Calculated properties

pristine (101) facet of anatase TiO2, surface Ti atom (bonded to 6 O, and to O of the adsorbate; 1.4 Å below the adsorbate-free surface's top heavy atom) beside adsorbed atomic O, θ = 0.86 nm⁻² by r2SCAN on r2SCAN+rVV10 geometries -> Q_Bader of Ti (ground state) 2.28 e, Bader charge of Ti with the core hole (hole charge included) 2.07 e
β-silicon nitride, carbon–titanium complex (CSi–TiSi), charge -2, atom: Ti with 4 N at 1.91 to 2.03 Å and 1 C at 2.19 Å, part of the defect by r²SCAN (remark: the ground state's spin is unsure) -> QTAIM atomic charge of Ti in the ground state 1.93 e